Calculated properties

Crystal, Case, Theory, Remark, ΔE_site relative to the average oxygen site (charge +2) [eV]
"low-density a-InGaZnO4 containing one V_O, ρ = 5.53 g cm⁻³", "O bonded to In ×1, Ga ×1 and Zn ×1, mean of such sites", r²SCAN, a learned potential made the glass; not checked against measurements, 0.04